| crystal | space group | method | result |
|---|---|---|---|
| intermetallic Sc3Ru2RhAl3 | P-62m, hexagonal | DFT-r2SCAN | Ru quadrupolar coupling constant C_Q (absolute value) 75.8 MHz; frequency of the uppermost Ru NQR line 22.7 MHz; V_zz at the Rh nucleus -2.22 ×10²¹ V/m²; quadrupole asymmetry parameter for rhodium 0.00; V_zz at the Al nucleus -0.90 ×10²¹ V/m²; quadrupole asymmetry parameter for aluminum 0.15 |
| Sr3IO6 | R-3, rhombohedral | DFT-r2SCAN | average volume per atom 16.8 Å3/atom |